N_O in amorphous In-Zn oxide (In:Zn = 5:1), site: O, original bonds: O–In 2.04 Å, O–In 2.11 Å, O–In 2.15 Å
functional: HISS
remark: a learned potential made the glass; not checked against measurements, and a related check on crystals missed; one site in one model
ΔE for filling V_O with ½N₂ (q = 0 → -1, EF = E_CBM, negative if favorable): 0.61 eV
ΔE for filling V_O with ½N₂ (q = +2 → -1, EF = E_CBM, negative if favorable): 0.38 eV

rutile TiO₂ with 1 O replaced by N and 1 by F in a supercell of 8 formula units, space group Cm, lowest-energy configuration sampled, fully relaxed at zero pressure, a ≤ b in the parent rutile frame
functional: PBEsol on r2SCAN+rVV10 geometries
remark: not checked against measurements
mean N Born charge Z* parallel to a: -3.52 e
mean Born effective charge Z*bb of N: -3.52 e
mean Born effective charge Z*cc of N: -3.88 e
mean F Born charge Z* parallel to a: -1.73 e
mean Born effective charge Z*bb of F: -1.73 e
mean Born effective charge Z*cc of F: -2.05 e

Hf₀.₅Zr₀.₅O₂ in the polar orthorhombic Pca2_1 structure doped with Si at 3.12% of cation sites and containing uncompensated O vacancies at 1.56% of O sites, unstressed, one Zr₁₆Hf₁₅SiO₆₃ SQS, uniform polarization inversion, polar → tetragonal → reversed polar
functional: DFT (r2SCAN)
remark: not checked against measurements
switching barrier Eb: 37.4 meV per formula unit
energy difference between the reversed and initial states at fixed dopant positions: 12.0 meV per formula unit
Ps = ΔP/2 along the c axis: 47.3 μC/cm²

α-aluminium oxide, C_O-N_O complex, charge 0, spin 1/2, about C1 symmetry, nucleus: Al with 5 O at 1.85 to 2.06 Å, 2.38 Å from the atom with the most spin
functional: PBEsol on HSE06 geometries
remark: the isotropic part lacks core polarization
a_iso(²⁷Al): 46.5 MHz
²⁷Al anisotropic hyperfine constant b (A∥ = a + 2b): 7.09 MHz